Simulation summary

HSE06 on r2SCAN geometries run on Ga2O3 (amorphous), O atom (bonded to 3 Ga; 3.96 Å from the defect) at an O vacancy holding one H (charge +1; as H on metal; the missing O was bonded to 3 Ga; nearest metals Ga at 2.0 Å, Ga at 2.0 Å, Ga at 2.2 Å, Ga at 3.1 Å and Ga at 3.3 Å) (remark: such values missed their lab check; a learned potential made the glass) finished: C_Q(¹⁷O) = 6.01 MHz
TASK run on interstitial N atom in the vicinity of the SiO2/Si3N4 interface, on the a-Si3N4 side, 5.9 Å from interface 1, bonds to Si: 3 at charge +1, 3 at charge -1 (remark: one site in one model; the glass itself may hold the carrier; the defect moves or rebonds away from this site; the same calculation in HSE06 missed its lab check) finished: thermodynamic charge-state transition energy (+1/0) measured from the valence band top of amorphous Si3N4 = 0.03 eV
B2GP-PLYP-D3(BJ)//ωB97X-D3(BJ) run on gas-phase dissociative electron attachment e⁻ + ScCl3(SMe2) → ScCl2(SMe2)⁻ (as loosely held pieces) + Cl (remark: not checked against measurements) finished: minimum energy thermochemically required for the reaction at 0 K = 4.97 eV
HSE06 on r2SCAN geometries run on In-Ga-Zn oxide (amorphous, 4:1:1 metal atomic ratio), O atom (bonded to 3 In and 1 Ga; 3.85 Å from the defect) at an O vacancy holding two H (charge +2; as one H on metal and a hydroxyl; the missing O was bonded to 3 In; nearest metals In at 2.1 Å, In at 2.1 Å, In at 2.2 Å, In at 3.0 Å and In at 3.5 Å) (remark: such values missed their lab check; a learned potential made the glass; the structure isn't a minimum in HSE06) finished: C_Q(¹⁷O) = -2.14 MHz
r2SCAN+rVV10 run on MoF6 adsorbed on the clean Ta(110) surface, non-dissociative adsorption, θ = 0.81 nm⁻² (remark: this method missed its lab check; partly dissociated, with a bond stretched by over 18%; at best metastable, as a reacted form is lower in r2SCAN+rVV10) finished: adsorbate binding energy Eb (more negative = stronger binding) = -4.28 eV
r2SCAN+rVV10 run on P-doped silica glass (PSG, atomic P/Si = 1/8, Si32P4O74 supercell), reaction Si-O + CH3OH → Si-OCH3 + H-O of one molecule with one Si-O bond, one bond chosen as representative, 1.61 Å long, coordination 4 O at the attacked Si and 2 Si at the leaving O, angle at that O 132° (remark: the glass is a bond-switching model) finished: zero-point energy correction to the pre-reaction complex energy (relative to the free gas and the empty glass) = 0.05 eV, ZPE(TS) − ZPE(free gas) − ZPE(empty glass) = 0.00 eV, change in zero-point energy on reaction (from the free molecule and the empty glass) = 0.06 eV
r2SCAN+rVV10 run on otherwise hydrogen-covered silicon (110) face, band of the Si-H stretch of SiH bonded to three Si (2 modes per cell) at the reacting site before the step SiH3* → SiH* + H2(g) (at two bonded surface atoms (Si-SiH3 and Si-H)), 1.3 nm² supercell (remark: not checked against measurements) finished: infrared intensity I⊥ (per cell, field perpendicular to the surface plane) = 17 km/mol
PBEsol on r2SCAN geometries run on single interstitial La atom in a-TaC, largest-void insertion with ionic relaxation, mean of the per-site values (remark: not checked against measurements; a learned potential made the glass; an estimate, as the glass settled further at some sites; the glass settled further at some sites) finished: insertion energy relative to bulk La = -0.71 eV
RPBE at r2SCAN's lattice run on zinc-blende GaP (F-43m, #216), pair made of Te at the P position and H at an interstitial site, charge 0, C3v symmetry, local vibrational mode: the highest of 2, mainly a stretch of Ga-H (remark: the cell may be too small) finished: harmonic wavenumber for a supercell of 64 lattice sites with single-k-point sampling = 1570 1/cm
DLPNO-CCSD(T)/CBS//B3LYP-D4 plus ωB97M-V/SMD solvation run on aqueous hydrolytic cleavage of the Si–Si bond of SiH3–SiH3 by water, a molecular cluster model of silicon, associative pathway in pure water, 4 extra explicit H2O (remark: this method missed its lab check; in ωB97M-V/SMD it lies below a neighboring minimum, so is no barrier from that side) finished: ΔG(separated reactants → TS1) for Si-O formation with 2 H transfers at 25 °C = 129.7 kJ mol⁻¹
PBEsol ΔSCF on r2SCAN geometries run on monoclinic ZrO2 (P21/c), F on O's site next to Ti on Zr's site, charge +1, on the O site with 3 Zr at 2.05 to 2.16 Å, atom: Ti with 6 O at 1.88 to 2.29 Å and 1 F at 2.14 Å, part of the defect (remark: such values missed their lab check, which had only other elements) finished: Ti 2p core-level binding energy shift relative to substitutional Ti on the Zr site in charge state 0 = 0.33 eV
PBEsol run on W diffusion along the Σ = 5 symmetrical [001] tilt boundary on the (210) plane in body-centred cubic Mo (remark: the same calculation in r2SCAN missed its lab check; may depend on the cell's width) finished: segregation energy from the energetically most favorable site in bulk molybdenum (negative if exothermic) = -0.02 eV
harmonic transition-state theory on rev-vdW-DF2 run on surface reaction Ta(CH3O)3(NH2)* → Ta(CH3O)2(NH2)* + CH3O* on the N termination of ε-phase TaN(10-11) (remark: this method missed its lab check on barriers) finished: log₁₀ of the forward rate constant kf (s⁻¹) at 200 °C = 5.8, log₁₀ of the forward rate constant kf (s⁻¹) at 300 °C = 7.2, log₁₀ of the forward rate constant kf (s⁻¹) at 400 °C = 8.2, log10 of the reverse rate coefficient in s⁻¹ per surface site at 300 °C, for unit coverages of the reacting species = 4.5
r2SCAN run on La at an Ta site in a-Ta40W35Si25, mean value over the sites sampled (remark: not checked against measurements; a learned potential made the glass; only 1 site gave a value; sites were chosen for an easy hop of the host's atom) finished: E_bind to an adjacent Ta vacancy (> 0 for attraction) = 1.97 eV
r2SCAN+rVV10 run on clean cation-polar (A) InP(111)-2×2 surface, reaction Ga(C2H5)3(g) → Ga(C2H5)2* + C2H5* (dissociative adsorption; Ga(C2H5)2 goes to the P atom and C2H5 to the In atom) at two bonded surface atoms (bare In and bare P), surface cell area 1.80 nm² finished: ZPE contribution to the surface reaction barrier Ea, referenced to the adsorbed reactant = 0.02 eV, ZPE(TS) − ZPE(separated reactants) = 0.01 eV, ZPE(adsorbed state before reaction) − ZPE(separated reactants) = -0.01 eV, ΔZPE of reaction (separated reactants → product) = 0.01 eV
r2SCAN run on amorphous In-Ga-Zn oxide (In:Ga:Zn = 2:3:1), O atom (bonded to 1 In, 2 Ga and 1 Zn; 3.41 Å from the defect) at interstitial H (charge +1; as a hydroxyl; nearest metals Zn at 2.5 Å, In at 2.7 Å, Zn at 2.7 Å, In at 2.8 Å and Ga at 3.1 Å) (remark: such values missed their lab check; a learned potential made the glass; includes a lasting rearrangement of the glass) finished: C_Q(¹⁷O) = -3.02 MHz, quadrupole asymmetry parameter η = 0.36
r2SCAN on HSE06 geometries run on alpha-Al2O3 (R-3c), Mg on Al's site next to Y on Al's site, charge +1, spin 1, about C1 symmetry, nucleus: Mg with 5 O at 1.88 to 2.41 Å, part of the defect, 2.51 Å from the atom with the most spin finished: magnesium-25 quadrupole coupling constant eQV_zz/h = 16.1 MHz, Voronoi spin population of the atom = -0.001 electrons
DD-RSH-CAM run on YAl3N4 (Cm, #8), Mn at the Al position, chemically ordered alloy, 2a site, 4 N neighbors, mean bond length 1.95 Å finished: r_min(Mn–N), charge state q = -1 = 2.09 angstrom, manganese displacement from the lattice site in the -1 charge state = 0.05 angstrom
r2SCAN with a full core hole run on amorphous In-Zn oxide (In:Zn = 1:1), O atom (neighbours Zn at 1.95 Å (which has 4 O), Zn at 1.98 Å (4 O), In at 2.17 Å (5 O), In at 2.21 Å (6 O)), defect-free, quenched sample 7, 1 eV broadening, energy scale calibrated to ZnO's measured peak (remark: not checked against measurements; a learned potential made the glass) finished: O K-edge absorption cross section at the 1st of 2 peaks = 0.93 Mb, oxygen K-edge photoabsorption cross section at peak 2 of 2 = 1.02 Mb
rev-vdW-DF2 run on CH3CCH/Rh(100) adsorption system finished: change in zero-point energy upon adsorption = 0.03 eV, net QTAIM charge on the adsorbate = -0.28 e, work function shift on adsorption at 1 adsorbate per 1.16 nm² = -0.41 eV, highest harmonic vibrational frequency of the adsorbate = 3008 1/cm
ωB97M-V/C-PCM//B3LYP-D4 run on aqueous-phase scission of the silicon–oxygen bond in Si(OH)2F-OSi(OH)3 (a molecular model for SiO2) by the F⁻ ion, with 6 extra explicit water molecules and 1 M etchant, via an associative route (remark: this method missed its lab check; the change with temperature is unreliable) finished: log10 of the per-bond transition state theory rate in s⁻¹ at 80 °C in 1 M etchant = 4.1
r2SCAN-D4//ωB97X-D3(BJ) run on gas-phase protolysis Ru(C2H5)Cp(CO)2 + CH3OH → Ru(CH3O)Cp(CO)2 + C2H6 (remark: the same calculation in ωB97M-V missed its lab check on activation energies; part of the path wasn't followed, so the barrier may be higher) finished: singlet TS enthalpy at 298 K with respect to the isolated reactants (step 1 of 2) = 143.2 kJ mol⁻¹
harmonic transition-state theory on optB88-vdW//rev-vdW-DF2 run on reaction Ru(cymene)(chd)* → Ru(cyclo[CH2CHCHCHCHCH])(cymene)* + H* on Ru(0001) precovered with 7.5 O per nm², 1.59 nm² cell, chd: 1,3-cyclohexadiene, cymene: p-cymene (remark: the same calculation in rev-vdW-DF2 missed its lab check on clean surfaces' barriers; any barrier to entering the layer is left out; may be too fast, as any rise to the separated fragments isn't counted) finished: log10(reaction probability per collision from the gas) at 300 °C, site blocking by the layer ignored = 0.0
dielectric-dependent r2SCAN hybrid on r2SCAN geometries run on AlN (P63mc, #186), interstitial Li at the ⟨a+c⟩ mixed TD, b = 1/3⟨11-23⟩, line direction [0001], slip plane (1-100), lowest-energy core found, one defect every 10.0 Å along the line (remark: the same calculation in r2SCAN missed its lab check in Si; the core shifts or is rebuilt, so it depends on the defects' spacing; may not be converged with the cell's size) finished: binding energy to the dislocation (positive = attractive) for a mid-gap Fermi level, charge state 0 at the core and +1 in the bulk = 1.89 eV